Relaxed structures from a DFT study of a free-standing 0.71 nm thick (0001) film of WC (P-6m2); 5 atomic layers, both faces W-terminated, with 6.8 N atoms/nm² adsorbed in an ordered layer on the top face

They can include metastable forms, forms that only their symmetry keeps from distorting, and reference structures, such as a clean host or a free molecule. Many lattices were held, and may come from another functional.

A film (4 C, 1 N and 6 W atoms), relaxed in PBEsol:
11
Lattice="4.3746 2.5257 0 -1.4582 2.5257 0 0 0 20.7" pbc="T T F"
W 1.431 2.536 7.59
W 4.346 2.535 7.583
C 1.429 0.851 8.935
C 2.89 3.378 8.927
W 1.419 2.528 10.375
W 4.345 2.534 10.366
C 1.4 0.832 11.749
C 2.891 3.378 11.787
W 4.311 2.513 13.146
W 1.497 2.573 13.245
N 2.774 1.626 14.355

A film (4 C, 1 N and 6 W atoms), relaxed in PBEsol:
11
Lattice="4.3746 2.5257 0 -1.4582 2.5256 0 0 0 20.7" pbc="T T F"
W 0.012 0.007 7.559
W 1.467 2.531 7.557
C 1.466 0.847 8.901
C 2.923 3.372 8.906
W -1.449 2.53 10.337
W 1.469 2.532 10.343
C 1.481 0.856 11.709
C 2.924 3.369 11.759
W 2.896 5.035 13.127
W 1.367 2.465 13.22
N 2.998 1.741 14.239

A film (4 C, 1 N and 6 W atoms), relaxed in PBEsol:
11
Lattice="4.3746 2.5257 0 -1.4582 2.5256 0 0 0 20.7" pbc="T T F"
W 1.368 2.511 7.615
W 4.286 2.512 7.615
C 1.37 0.829 8.962
C 2.825 3.352 8.957
W 1.373 2.514 10.402
W 4.277 2.507 10.403
C 1.366 0.826 11.791
C 2.838 3.36 11.811
W 1.357 2.505 13.244
W 4.308 2.525 13.209
N 1.298 0.787 14.355

A film (4 C, 1 N and 6 W atoms), relaxed in r2SCAN:
11
Lattice="4.3746 2.5257 0 -1.4582 2.5256 0 0 0 20.7" pbc="T T F"
W 1.368 2.511 7.596
W 4.286 2.512 7.596
C 2.824 3.352 8.947
C 1.369 0.828 8.952
W 1.373 2.514 10.4
W 4.279 2.508 10.402
C 1.37 0.829 11.796
C 2.842 3.362 11.814
W 4.304 2.523 13.223
W 1.359 2.506 13.264
N 1.292 0.783 14.374
